Computed values

compound; space group; case; method; remark; surface energy σ [J/m2]
hexagonal Sc2RhGa3; P63/mmc; (10-10) surface, 13.6 Å slab; optB88-vdW; doubtful: it includes the strain energy of another functional's geometry; 1.29
monoclinic CdHgZn2Te4; Cm; (010) surface, 8.8 Å slab; PBEsol; -; 0.22
tetragonal zinc oxide; I4/m; (100) surface, 8.2 Å slab; PBEsol; -; 0.67
rhombohedral In8GaSn6; R-3; (10-11) surface, 13.6 Å slab; PET-OMAD-S (machine-learned potential); -; 0.40
powellite (calcium molybdate); -; (001) surface, 5.7 Å slab; PBEsol; -; 0.44
tetragonal Sc2RuCo; P4/mmm; (110) surface, 4.4 Å slab; r2SCAN; -; 1.80
hexagonal CoWP2; P63/mmc; (11-20) surface, 8.2 Å slab; r2SCAN; -; 2.45
hexagonal CaPt2; P63/mmc; (10-10) surface, 9.3 Å slab; HSE06; doubtful: it includes the strain energy of another functional's geometry; 1.33
orthorhombic In5PAs4; Imm2; (100) surface, 8.5 Å slab; HSE06; -; 0.55
tetragonal gadolinium ditelluride; P4/nmm; (100) surface, 11.0 Å slab; PBEsol; -; 0.62
CdZn4Se2Te3; R3m; (11-20) surface, 4.2 Å film; LDA; doubtful: it includes the strain energy of another functional's geometry; 0.31
CdZn2S2Se; R3m; (11-20) surface, 5.9 Å film; r2SCAN; -; 0.38